{"formula": "Sc2C3N6", "sg": "C2/m", "xc": "MACE-MPA-0 (machine-learned potential)", "B0 [GPa]": 142}
{"formula": "Li₂MgSnSe₃S", "sg": "No. 7", "xc": "SevenNet-0 (machine-learned potential)", "B0 [GPa]": 29}
{"formula": "InAl2NAs2", "sg": "P3m1", "xc": "PET-OMat-S (machine-learned potential)", "B0 [GPa]": 75}
{"formula": "HfTaW2Si2", "sg": "Fmm2", "xc": "PET-MAD-S 1.6 (machine-learned potential)", "B0 [GPa]": 205}